Computed values

YSeF [C2/m] by r2SCAN → static dielectric constant ε$_0$ 14.8
Y$_2$NBi [P4/nmm], biaxially strained by +2% in the (110) plane, cell otherwise fixed by PET-OMAD-S (machine-learned potential) → strain energy per atom 9.788 meV per atom, ⟨σ$_∥$⟩ (tension positive) 3.271 GPa
InGa2Al2N5 [R3m] by PET-OMat-S (machine-learned potential) → modulus of rigidity (Hill average) 95.45 GPa, aggregate Young's modulus Y (VRH) 239.4 GPa, stiffness matrix element C11 307.0 GPa, stiffness matrix element C12 92.52 GPa, stiffness matrix element C13 73.86 GPa, stiffness matrix element C33 366.4 GPa
CoBi$_2$O$_6$ [P$\bar{3}$1m], uniaxial strain ∥ [0001]: +0.8% by PBEsol → largest local spin magnetic moment μ$_{spin}$ 2.138 μ_B, strain energy per atom 0.028 meV per atom
Zr$_4$RuRh [P4/mmm] by HSE06 → theoretical band-gap energy 0.00 eV
2H graphite (C), shear strain of +1.2% between the [11$\bar{2}$0] and [0001] directions by BEEF-vdW (remark: doubtful: it relaxed to a cell whose proportions differ from the given one's by over 8%) → lowest zone-centre optic mode frequency (negative when imaginary) 26.98 cm-1
chalcopyrite CuGaTe$_2$, uniaxial strain ∥ [100]: +1% by HISS+SOC → lowest zone-centre optic mode frequency (negative when imaginary) 60.88 cm-1
CaCuSi$_2$ [P6$_3$/mmc] by SOGGA → theoretical band-gap energy 0.00 eV
CuAgIn$_2$S$_4$ [I$\bar{4}$] by r2SCAN → lowest zone-centre optic mode frequency (negative when imaginary) 47.61 cm-1
B$_2$NP [I$\bar{4}$2d], uniaxial strain ∥ [100]: -2% by PET-OMAD-S (machine-learned potential) → strain energy per atom 4.653 meV per atom, axial stress under uniaxial loading (tensile positive) -8.550 GPa
TiIrAl$_3$ [P3m1] by HSE06 → theoretical band-gap energy 0.00 eV
LiCuGa2Se2S2 [C2], -1.2% biaxial strain in the (010) plane by PBEsol → strain energy per atom 1.341 meV per atom, ⟨σ$_∥$⟩ (tension positive) -0.893 GPa
MgCu$_2$GeSe$_3$Te [Cm] by SevenNet-l3i5 (machine-learned potential) (remark: without LO-TO splitting) → highest-frequency Γ mode without LO–TO splitting 271 cm-1
MgY$_3$C [Pm$\bar{3}$m] by vdW-DF-cx → heat of formation -0.27 eV per atom
HfAl7 [Fm-3m], on the lattice of HfGa7 by r2SCAN → avg. NN distance r$_{NN}$ 2.908 Å, average Al-site bond length (12 nearest neighbors) 2.908 Å
LiAuMoSe$_4$ [I$\bar{4}$] by MACE-MPA-0 (machine-learned potential) → heat of formation -0.39 eV per atom